4H-SiC [P63mc], N on C's site next to a vacancy of C, 4H polytype, charge 0, spin 1/2, on the hexagonal site of C and the quasi-cubic site of C, about Cs symmetry, nucleus: Si with 2 C at 2.01 Å and 3 Si at 2.37 to 2.63 Å, 2.63 Å from the atom with the most spin / HSE06 hybrid DFT / N↑ − N↓ in the atom's Voronoi cell: 0.110 electrons / s contribution to the site's PAW-sphere spin magnetisation: -0.009 electrons / Np↑ − Np↓ in the atom's PAW sphere: 0.004 electrons / integrated d spin density inside the atomic PAW sphere: 0.029 electrons
monoclinic HfO2 [P21/c], interstitial Hf, charge -1, spin 1/2, about C1 symmetry, nucleus: Hf with 7 O at 2.03 to 2.27 Å, 5.09 Å from the atom with the most spin / DD-PBE0 on HSE06 geometries / N↑ − N↓ in the atom's Voronoi cell: 0.010 electrons